Calculated properties

Compound  Space group  Theory  Remark  Magnetization M [μ_B/atom]
PbSm2ZrO7  P2/c  r²SCAN  4f moments left out  0.00
LiMg2AlTe4  I-42m  r²SCAN  -  0.00
Zr12As13  P2/m  r²SCAN  -  0.00
Ca8AlV3O16  P-1  r2SCAN+U  the magnetic order is undecided  0.07
Rb2GeCl4  Pnma  r2SCAN+rVV10  -  0.00
MnHf2N4  Fd-3m  r²SCAN  -  0.43
Mg6HfO8  Fm-3m  r²SCAN  -  0.00
Ni3ZnAlSi5  P3m1  r²SCAN  -  0.00
Zr4AlN2  Cmcm  r²SCAN  -  0.00
Ag3Ir3O11  Pn-3  r²SCAN  -  0.00
La2MgSiN4  P3_121  r2SCAN+rVV10  -  0.00
KMn2N2  I4/mmm  r²SCAN  the magnetic order is undecided  0.00
CrSi11O25  C2  r²SCAN  -  0.00
InTaO4  Cmmm  LDA  -  0.00
Cs2ScInF6  Fm-3m  r²SCAN  -  0.00
Ba21OSe6S8F12  P-31m  r²SCAN  -  0.00
Bi4GaGe4O14(AsO4)  Pm  HSE06  -  0.00
Rb5Ce2GdS8  Cm  r2SCAN+rVV10  the magnetic order is undecided  0.15
Ni7Al2O10  P-1  r2SCAN+U  -  0.00
Ca3TaSi2B3O14  P321  r²SCAN  -  0.00
Rb3Ba5TiNb3O15(O2)  P1  r²SCAN  -  0.00
PtAlSi  P42/mmc  r²SCAN  -  0.00
La3InGa2N6  Cc  r2SCAN+rVV10  -  0.00
PrAcAl2O6  R32  r²SCAN  4f moments left out  0.00